Computed values

formula, space group, case, theory, remark, result
CuO, Cmce, -, r2SCAN meta-GGA, -, density of states N(E) averaged over approximately E_F ± 0.4 eV 0.615 states/eV per atom
AuGa2Sb3As6, P3m1, -, r2SCAN+D4, -, density of states N(E) averaged over approximately E_F ± 0.4 eV 0.326 states/eV per atom
W4PdGaS8, F-43m, -, GFN1-xTB (tight binding), "doubtful: the average over energy may be far from the value at the Fermi level itself, and can even change the other way", density of states N(E) averaged over approximately E_F ± 0.4 eV 0.468 states/eV per atom
GeSi4C2, R3m, -, vdW-DF3-opt2, -, density of states N(E) averaged over approximately E_F ± 0.4 eV 0.180 states/eV per atom
Ti8Co3Ag, P4/mmm, -, DFT-LDA, -, density of states N(E) averaged over approximately E_F ± 0.4 eV 0.860 states/eV per atom; largest local magnetic moment (spin contribution) 0.000 μ_B
Li7Nb12N24, P-1, -, DFT-LDA, -, density of states N(E) averaged over approximately E_F ± 0.4 eV 0.169 states/eV per atom
TaCu2, Fmmm, -, AM05, -, density of states N(E) averaged over approximately E_F ± 0.4 eV 0.740 states/eV per atom
Sn4Zn4SeSTe6, P-1, -, DFT (PBEsol), -, density of states N(E) averaged over approximately E_F ± 0.4 eV 0.279 states/eV per atom
Zr3As4, I-43d, -, r2SCAN meta-GGA, -, density of states N(E) averaged over approximately E_F ± 0.4 eV 0.210 states/eV per atom
NiAu2, Cmcm, -, SCAN, doubtful, density of states N(E) averaged over approximately E_F ± 0.4 eV 1.089 states/eV per atom
V2O5, Pmma, on the lattice of Ta2O5, DFT (PBEsol), -, density of states N(E) averaged over approximately E_F ± 0.4 eV 0.260 states/eV per atom
Hf4ZrS9Te, P3m1, -0.5% equibiaxial strain in (0001), SCAN+rVV10, -, density of states N(E) averaged over approximately E_F ± 0.4 eV 0.170 states/eV per atom
Nb6Mn7, R-3m, -, OFR2, -, density of states N(E) averaged over approximately E_F ± 0.4 eV 1.299 states/eV per atom
PbNb6S16, Amm2, -, r2SCAN+SOC, -, density of states N(E) averaged over approximately E_F ± 0.4 eV 0.296 states/eV per atom
W4Cr9, R-3m, "-2.4% biaxial strain in the (0001) plane, other dimensions held", r2SCAN+rVV10, -, density of states N(E) averaged over approximately E_F ± 0.4 eV 0.981 states/eV per atom; total energy per atom referenced to zero strain 34.14 meV atom⁻¹; mean in-plane stress (negative in compression) -18.83 GPa
In3B3N4P2, Amm2, at 5 GPa, rev-vdW-DF2, doubtful, density of states N(E) averaged over approximately E_F ± 0.4 eV 0.215 states/eV per atom